First-principles data

Mg2FeSbO6 in P21/m / r2SCAN+U / Bader partial charge averaged over Mg sites 1.77 e / Bader partial charge averaged over Fe sites 1.95 e / Bader partial charge averaged over Sb sites 3.05 e / Bader partial charge averaged over O sites -1.42 e
MgFeAlO₄ in P4₁22 / r2SCAN+U / Bader partial charge averaged over Mg sites 1.75 e / Bader partial charge averaged over Fe sites 1.92 e / Bader partial charge averaged over Al sites 2.56 e / Bader partial charge averaged over O sites -1.56 e
Y₃AuC in Pnma / DFT-r2SCAN / Bader partial charge averaged over Y sites 1.56 e / Bader partial charge averaged over Au sites -2.29 e / Bader partial charge averaged over C sites -2.38 e
Mn₂ZnN in Cmcm / DFT-r2SCAN / Bader partial charge averaged over Mn sites 0.93 e / Bader partial charge averaged over Zn sites -0.29 e / Bader partial charge averaged over N sites -1.57 e
Cs₃Sn₄Br₁₂ in Im3̄m / r2SCAN+rVV10 / Bader partial charge averaged over Cs sites 0.88 e / Bader partial charge averaged over Sn sites 1.26 e / Bader partial charge averaged over Br sites -0.64 e
SrSnTe₂ in P4/mmm / r2SCAN+rVV10 / Bader partial charge averaged over Sr sites 1.46 e / Bader partial charge averaged over Sn sites 0.71 e / Bader partial charge averaged over Te sites -1.09 e
K₃CuZn₂F₉ in C2/m / r2SCAN+U / Bader partial charge averaged over K sites 0.90 e / Bader partial charge averaged over Cu sites 1.45 e / Bader partial charge averaged over Zn sites 1.52 e / Bader partial charge averaged over F sites -0.80 e
La₈FeSn₂ in C2/m / DFT-r2SCAN / Bader partial charge averaged over La sites 0.68 e / Bader partial charge averaged over Fe sites -1.66 e / Bader partial charge averaged over Sn sites -1.90 e
Eu₃Ge₅ in Cmcm / DFT-r2SCAN / Bader partial charge averaged over Eu sites 1.26 e / Bader partial charge averaged over Ge sites -0.76 e
Au₈Sn₂Si in C2/m / DFT-r2SCAN / Bader partial charge averaged over Au sites -0.34 e / Bader partial charge averaged over Sn sites 0.84 e / Bader partial charge averaged over Si sites 1.07 e
Mg₂Ag₇Sn₂Sb in Cmmm / DFT-r2SCAN / Bader partial charge averaged over Mg sites 1.55 e / Bader partial charge averaged over Ag sites -0.31 e / Bader partial charge averaged over Sn sites -0.43 e / Bader partial charge averaged over Sb sites -0.05 e
SmPtGe in Pmmn / DFT-r2SCAN / Bader partial charge averaged over Sm sites 1.63 e / Bader partial charge averaged over Pt sites -1.35 e / Bader partial charge averaged over Ge sites -0.28 e